Calculated properties

Ga vacancy with added 3 H near the interface of Al₂O₃ on GaN(0001), 0.8 Å from the Al₂O₃/Ga-face GaN(0001) interface (interface 1), on the GaN side
functional: HSE06
remark: one site in one model; the defect moves or rebonds away from this site; includes a wider rearrangement of the stack; an unsure charge correction; its depth differs with its charge; not checked against measurements
binding energy relative to 3 atomic H (positive if bound), E_F = 0 at the GaN VBM: 12.01 eV